Simulation summary

Formula; System; Functional; Remark; Orders of magnitude by which uptake on Mo(110) is faster than on Si3N4 at 150 °C; Orders of magnitude by which uptake on Mo(110) is faster than on Si3N4 at 250 °C; Orders of magnitude by which uptake on Mo(110) is faster than on Si3N4 at 350 °C
bare Mo(110) versus amorphous Si3N4 with 4.3 NH2 and 4.3 NH per nm²; initial uptake of Mo(CO)6 with no inhibitor, precursor at 10 Pa; transition-state theory on optB88-vdW//r2SCAN+rVV10 (no better than guessing on published processes); "r2SCAN+rVV10 missed its lab check on sticking probabilities; first steps on ideal surfaces, not a film's selectivity; one patch of a glass that a learned potential made; the slab has a lower form; this approach missed its lab check on selectivity; uptake on Mo(110) may be too high"; 10.4; 9.2; 8.4